DFT results

HSE06-D3(BJ)//r2SCAN+rVV10 run on MgF2(110), reaction Mg* + NMe3(g) → Mg(NMe3)* at a top Mg atom (originally bonded to 5 F), 1.58 nm² cell (remark: not checked against measurements) finished: ligand uptake energy (negative = exothermic) = -1.37 eV
RPBE//r2SCAN+rVV10 run on β-phase ZrF4(100) with a single added ZrF4 unit, reaction Zr* + F* + SiBr4(g) → ZrBr* + SiFBr3(g) at the added Zr atom (originally bonded to 6 F), 1.54 nm² cell (remark: not checked against measurements) finished: ligand uptake energy (negative = exothermic) = -0.06 eV
HSE06-D3(BJ)//r2SCAN+rVV10 run on clean GeO2(110) (rutile), reaction Ge(hfac)* + Hhfac(g) → Ge(hfac)2* + H* (on O) at a top Ge atom (originally bonded to 5 O), 1.43 nm² cell (remark: not checked against measurements; a state may be metastable; sensitive to the slab's thickness) finished: ligand uptake energy (negative = exothermic) = 0.66 eV
rev-vdW-DF2//r2SCAN+rVV10 run on α-AlF3 (11-20), reaction Al(HCOO)* + F* + HCOOH(g) → Al(HCOO)2* + HF(g) at a top Al atom (originally bonded to 5 F), 1.39 nm² cell (remark: not checked against measurements) finished: ligand uptake energy (negative = exothermic) = -0.95 eV
HSE06-D3(BJ)//r2SCAN+rVV10 run on β-PbF2(111), reaction PbI* + F* + SiI4(g) → PbI2* + SiFI3(g) at a top Pb atom (originally bonded to 7 F), 1.35 nm² cell (remark: not checked against measurements; may include a rearrangement of the surface) finished: ligand uptake energy (negative = exothermic) = -1.22 eV
r2SCAN+rVV10 run on GaF3(01-12) at its fivefold site, reaction Ga* + N2H4(g) → Ga(N2H4)* at a top Ga atom (originally bonded to 5 F), 2.01 nm² cell (remark: not checked against measurements) finished: ligand uptake energy (negative = exothermic) = -2.63 eV
r2SCAN+rVV10 run on clean TiO2(110) (rutile), reaction Ti* + Hdmae(g) → Ti(dmae)* + H* (on O) (dmae = 2-dimethylaminoethoxide) at a top Ti atom (originally bonded to 5 O), 1.15 nm² cell (remark: not checked against measurements; sensitive to the slab's thickness) finished: ligand uptake energy (negative = exothermic) = -2.29 eV
RPBE//r2SCAN+rVV10 run on F-terminated m-HfO2(-111) (18.3 F nm⁻²), reaction Hf(acac)2* + F* + Hacac(g) → Hf(acac)3* + HF(g) at a top Hf atom (originally bonded to 6 F; already out on the surface, 6.3 Å from its lattice site), in a rebuilt form of the surface, 1.31 nm² cell (remark: not checked against measurements; crowded by its periodic images; the surface has many rebuilt forms, and lower ones may exist; the surface is metastable, as it has a lower form) finished: ligand uptake energy (negative = exothermic) = 0.99 eV
ωB97M-V//r2SCAN+rVV10 run on NiCl2(10-14) surface with one added formula unit of NiCl2, reaction NiI* + Cl* + HI(g) → NiI2* + HCl(g) at the added Ni atom (originally bonded to 4 Cl), 1.44 nm² cell (remark: not checked against measurements; a lower magnetic state may exist) finished: ligand uptake energy (negative = exothermic) = -0.06 eV
rev-vdW-DF2//r2SCAN+rVV10 run on YF3(010), reaction YI* + F* + SiI4(g) → YI2* + SiFI3(g) at a top Y atom (originally bonded to 8 F), 1.66 nm² cell (remark: not checked against measurements) finished: ligand uptake energy (negative = exothermic) = -0.22 eV
ωB97M-V//r2SCAN+rVV10 run on HfF4(100), reaction Hf* + F* + Hdmae(g) → Hf(dmae)* + HF(g) (dmae = 2-dimethylaminoethoxide) at a top Hf atom (originally bonded to 6 F), 1.52 nm² cell (remark: not checked against measurements) finished: ligand uptake energy (negative = exothermic) = -1.28 eV
rev-vdW-DF2//r2SCAN+rVV10 run on CdF2(111), reaction Cd(acac)* + F* + Hacac(g) → Cd(acac)2* + HF(g) at a top Cd atom (originally bonded to 7 F), 1.50 nm² cell (remark: not checked against measurements) finished: ligand uptake energy (negative = exothermic) = 0.21 eV
HSE06-D3(BJ)//r2SCAN+rVV10 run on SnF4(001), reaction Sn* + THF(g) → Sn(THF)* at a top Sn atom (originally bonded to 6 F), 1.65 nm² cell (remark: not checked against measurements) finished: ligand uptake energy (negative = exothermic) = -1.17 eV
rev-vdW-DF2//r2SCAN+rVV10 run on fivefold site on the (01-12) surface of FeF3, reaction Fe(acac)* + F* + Hacac(g) → Fe(acac)2* + HF(g) at a top Fe atom (originally bonded to 5 F), 1.33 nm² cell (remark: not checked against measurements; a state may be metastable; crowded by its periodic images) finished: ligand uptake energy (negative = exothermic) = 0.53 eV
RPBE//r2SCAN+rVV10 run on NiF2(110), reaction Ni* + F* + C2H6(g) → Ni(C2H5)* + HF(g) at a top Ni atom (originally bonded to 5 F), 1.20 nm² cell (remark: not checked against measurements) finished: ligand uptake energy (negative = exothermic) = 1.96 eV
ωB97M-V//r2SCAN+rVV10 run on ZnF2(110) with one added ZnF2 unit, reaction Zn* + TMEDA(g) → Zn(TMEDA)* (TMEDA = tetramethylethylenediamine) at the added Zn atom (originally bonded to 5 F), 1.65 nm² cell (remark: not checked against measurements) finished: ligand uptake energy (negative = exothermic) = -2.54 eV
RPBE//r2SCAN+rVV10 run on α-PdCl2(110), reaction PdBr* + Cl* + HBr(g) → PdBr2* + HCl(g) at a top Pd atom (originally bonded to 4 Cl), 1.55 nm² cell (remark: not checked against measurements) finished: ligand uptake energy (negative = exothermic) = -0.25 eV
rev-vdW-DF2//r2SCAN+rVV10 run on fluorinated α-Al2O3(0001), θ(F) = 10.2 nm⁻², reaction Al* + F* + CF3COOH(g) → Al(CF3COO)* + HF(g) at a top Al atom (originally bonded to 3 F and 3 O), in a rebuilt form of the surface, 1.37 nm² cell (remark: not checked against measurements; the surface has many rebuilt forms, and lower ones may exist) finished: ligand uptake energy (negative = exothermic) = -0.85 eV
HSE06-D3(BJ)//r2SCAN+rVV10 run on hexacoordinate site on the (100) face of ScF3, reaction ScBr* + F* + SiBr4(g) → ScBr2* + SiFBr3(g) at a top Sc atom (originally bonded to 6 F), 1.62 nm² cell (remark: not checked against measurements) finished: ligand uptake energy (negative = exothermic) = -0.41 eV
HSE06-D3(BJ)//r2SCAN+rVV10 run on rutile SnO2(110) fluorinated to a coverage of 9.3 F atoms/nm², reaction Sn(OCH3)3* + F* + Si(CH3)3(OCH3)(g) → Sn(OCH3)4* + SiF(CH3)3(g) at a top Sn atom (originally bonded to 5 O and 1 F), 1.29 nm² cell (remark: not checked against measurements; a state may be metastable; sensitive to the slab's thickness) finished: ligand uptake energy (negative = exothermic) = -0.39 eV
r2SCAN+rVV10 run on LiF(100), reaction Li* + DME(g) → Li(DME)* (DME = 1,2-dimethoxyethane) at a top Li atom (originally bonded to 5 F), 1.18 nm² cell (remark: not checked against measurements) finished: ligand uptake energy (negative = exothermic) = -0.68 eV
RPBE//r2SCAN+rVV10 run on CaO(100) at zero adsorbate coverage, reaction CaCl2(py)* + pyridine(g) → CaCl2(py)2* (py = pyridine) at a top Ca atom (originally bonded to 5 O), 1.37 nm² cell (remark: not checked against measurements; a state may be metastable; crowded by its periodic images) finished: ligand uptake energy (negative = exothermic) = 0.58 eV
ωB97M-V//r2SCAN+rVV10 run on glassy HfOF2, reaction Hf* + CO(g) → Hf(CO)* at a top Hf atom (originally bonded to 6 F), 1.39 nm² cell (remark: not checked against measurements; a state may be metastable; one site of one small amorphous model) finished: ligand uptake energy (negative = exothermic) = -0.47 eV
r2SCAN+rVV10 run on amorphous SiO2 presenting 1.4 free OH per nm², reaction Si(acac)2* + Hacac(g) → Si(acac)3* + H* (on O) at a top Si atom (originally bonded to 4 O), 1.45 nm² cell (remark: not checked against measurements; a state may be metastable; another Si also takes a fifth neighbour, which the equation doesn't show; crowded by its periodic images; one patch of a glass that a learned potential made; the site is in a strained three-membered ring; the surface is metastable, as it has a lower form) finished: ligand uptake energy (negative = exothermic) = -0.59 eV